DFT results

crystal	symmetry	case	theory	remark	result
Sc4Ge2O	I4/mmm	Si substituting for Ge, 1 in 10	DFT-HSE06	doubtful: the cells may differ in a second way, such as a distortion that only some of them made, so their differences needn't come from the stated change	DOS near E$_{F}$ (about ±0.4 eV) 0.614 states/eV per atom
niobium chromium silicide Nb$_{2}$Cr$_{3}$Si	P6$_{3}$/mmc, no. 194	neutral Nb vacancy (V$_{Nb}$), 36 atoms/cell	DFT-r2SCAN	-	DOS near E$_{F}$ (about ±0.4 eV) 0.648 states/eV per atom
Cr3Si-type trimolybdenum silicide	-	Mo-site Bi (Bi$_{Mo}$), site fraction 1/24	DFT-HSE06	-	DOS near E$_{F}$ (about ±0.4 eV) 0.414 states/eV per atom
zirconium iridium phosphide ZrIrP	Pnma, no. 62	-	DFT-r2SCAN	-	DOS near E$_{F}$ (about ±0.4 eV) 0.222 states/eV per atom
C15 TaV2	Fd-3m	-	DFT (LDA)	-	DOS near E$_{F}$ (about ±0.4 eV) 1.221 states/eV per atom
intermetallic LaPdAuSn$_{2}$	P-1, no. 2	neutral Pd antisite on the Au site (Pd$_{Au}$), 30 atoms/cell	DFT-r2SCAN	-	DOS near E$_{F}$ (about ±0.4 eV) 0.430 states/eV per atom
scandium cobalt aluminum germanide Sc$_{2}$CoAl$_{4}$Ge$_{2}$	I4/mmm, no. 139	Ge-site Si (Si$_{Ge}$), site fraction 1/8	DFT-r2SCAN	-	DOS near E$_{F}$ (about ±0.4 eV) 0.282 states/eV per atom
intermetallic Mn$_{2}$FeAl$_{3}$	P4/mmm, no. 123	-	DFT-r2SCAN	-	DOS near E$_{F}$ (about ±0.4 eV) 0.663 states/eV per atom; spin polarization near the Fermi level -33.47 %; maximum atom-resolved spin moment 3.123 μB
1T-zirconium(IV) telluride	-	-	revTPSS	-	DOS near E$_{F}$ (about ±0.4 eV) 0.324 states/eV per atom
intermetallic AgAu$_{4}$Sn	C2/m, no. 12	-	WC	-	DOS near E$_{F}$ (about ±0.4 eV) 0.276 states/eV per atom
intermetallic TiCo$_{8}$	I4/mmm, no. 139	neutral Ti antisite on the Co site (Ti$_{Co}$) (next to 10 Co and 2 Ti), 27 atoms/cell	r2SCAN+rVV10	doubtful	DOS near E$_{F}$ (about ±0.4 eV) 0.818 states/eV per atom; spin polarization near the Fermi level -57.59 %; total magnetization of the cell 33.14 μB; maximum atom-resolved spin moment 1.813 μB
PdSi$_{2}$P$_{3}$	Imm2, no. 44	P-site C (C$_{P}$) (next to 2 Pd and 2 Si), site fraction 1/15	r2SCAN+SOC	doubtful: the average over energy may be far from the value at the Fermi level itself, and can even change the other way	DOS near E$_{F}$ (about ±0.4 eV) 0.188 states/eV per atom